NbCrN in P4/nmm, +2.4% biaxial strain parallel to (001), zero out-of-plane strain; GGA-PBE; average distance from each atom to its closest neighbor 2.079 Å; minimum first-shell distance around Nb 2.202 Å; maximum distance from Nb to its first-shell neighbors 2.314 Å
NbW3S7Se in Pm, +2% uniaxial strain along [100], other dimensions held; PBE+D3(BJ); N(E) within ~0.4 eV of E_F 0.230 states/eV per atom; energy relative to the unstrained structure 4.483 meV atom⁻¹; uniaxial stress σ (positive in tension) 4.237 GPa
titanium orthosilicate (TiSiO4) in Cmmm; r²SCAN (remark: doubtful: it includes the strain energy of another functional's geometry); ΔE_f -2.98 eV/atom
Mo6Al7 in R-3m; SevenNet-0 (machine-learned potential); atomic volume 15.2 Å3/atom